First-principles data

Ca7Zn8PdO16 (Pmn21) by r²SCANh → calculated density 5.10 g/cc, energy above the convex hull of competing phases 80 meV atom⁻¹
Ra2BaLaPd4 (P21/m) by r²SCAN → calculated density 7.83 g/cc, energy above the convex hull of competing phases 37 meV atom⁻¹, energy of cohesion 3.75 eV per atom, DOS at E_F 0.44 per eV per atom